| compound | system | functional | summed spin population Σρ(Al) [electrons] | summed spin population Σρ(N) [electrons] | summed spin population Σρ(Zr) [electrons] |
|---|---|---|---|---|---|
| aluminum nitride | Zr dopant on an Al site, defect charge -1, total spin 1, approximate point group C3v | r²SCAN on HSE06 geometries | 0.44 | 0.50 | 1.06 |